First-principles data

Crystal & Case & Functional & Remark & Result \\
\hline
amorphous InGaZnO4 (cooled at 270 K/ps) & O atom (bonded to 1 Ga and 2 Zn; 3.47 Å from the defect) at interstitial H (charge +1; as a hydroxyl; nearest metals Ga at 2.3 Å, Zn at 2.5 Å, Zn at 2.6 Å, Ga at 2.6 Å and Zn at 2.8 Å) & r²SCAN & such values missed their lab check; a learned potential made the glass; includes a lasting rearrangement of the glass & ¹⁷O QCC (C_Q) 4.30 MHz; asymmetry parameter η of the electric field gradient tensor 0.68 \\
amorphous multicomponent oxide with In, Ga and Zn cations in a mole ratio of 3:1:2 & O atom (bonded to 1 In, 1 Ga and 2 Zn; 2.89 Å from the defect) at an O vacancy holding one H (charge +1; as H on metal; the missing O was bonded to 2 In, 1 Ga and 1 Zn; nearest metals Zn at 2.0 Å, In at 2.1 Å, Ga at 2.3 Å, In at 2.5 Å and Zn at 3.2 Å) & LAK on r2SCAN geometries & such values missed their lab check; a learned potential made the glass & ¹⁷O QCC (C_Q) -1.89 MHz \\